## InIrSe3 (R-3)
r²SCAN + spin-orbit coupling results
remark: The undoped crystal's own electrons and holes change the coefficient by 10 μV/K or more up to 10¹⁸ per cm³ at 300 K, up to 10²⁰ at 600 K and up to 10²⁰ at 900 K, and the second set's often at heavier doping and lower temperature too. Those values, of which some even have their sign reversed, hang on the gap, and on giving electrons and holes the same relaxation time. r2SCAN usually makes a gap too narrow. HSE06 gives these bands a gap of 0.73 eV
intrinsic Seebeck coefficient at 300 K: -336 μV/K
intrinsic Seebeck coefficient at 600 K: -157 μV/K
intrinsic Seebeck coefficient at 900 K: -121 μV/K

## ScRhSi$_{2}$ (Pnma, orthorhombic)
r²SCAN results
r.m.s. amplitude of vibration of silicon parallel to the a axis at 298 K: 0.070 Å
Si rms displacement from equilibrium along b, ⟨u_b²⟩^(1/2), at 298 K: 0.071 Å
root-mean-square displacement of silicon along the c axis at 298 K: 0.068 Å